First-principles data

- Hf3SiO4 (space group #44): PET-OMat-S (machine-learned potential) V/N 12.7 Å³ per atom
- KIn2CSb (space group P4mm), -1.5% biaxial strain in the (001) plane: r2SCAN V/N 28.1 Å³ per atom
- ordered Ba0.5Sr0.5TiO3 (space group #8), uniaxially strained by +1% along [100]: PET-MAD-S 1.6 (machine-learned potential) V/N 12.5 Å³ per atom
- SnGeSiN4 (space group #8), (001)-plane biaxial strain: +1%: PBEsol V/N 10.6 Å³ per atom
- ordered In0.5Ga0.5Se0.5Te0.5 (space group #8): PBEsol V/N 24.5 Å³ per atom
- ordered Zr0.5Ti0.5Si0.75Ge0.25 (space group #6), (100)-plane biaxial strain: +1.2%: PBE V/N 17.0 Å³ per atom
- CoZnTe2 (space group #156), (11-20)-plane biaxial strain: +1.5%: PBE V/N 27.5 Å³ per atom
- SnMoS4 (space group #74), under 1 GPa pressure: WC V/N 21.7 Å³ per atom